Simulation summary

HISS run on O vacancy with 2 added H atoms near the amorphous HfO2/amorphous InGaZn4O7 interface, 0.9 Å into the amorphous InGaZn4O7 from interface 2 (remark: one site in one model; the passivant doesn't stay bonded at the defect; a nearby site is lower; a lower state of another sort isn't counted; includes a wider rearrangement of the stack; the same calculation in HSE06 missed its lab check) finished: defect level (+4/+2) above E_V of a-InGaZn4O7 = 1.70 eV